Calculated properties

Calculations on Cd₄SnS₃Te₂ (R3m) with mBEEF (remark: doubtful: it includes the strain energy of another functional's geometry) yield a ΔHf of -0.4 eV per atom.
Calculations on Ta6CuAu (P4/mmm) with DFT-PBEsol yield a density of states N(E) averaged over approximately EF ± 0.4 eV of 0.861 states/eV per atom.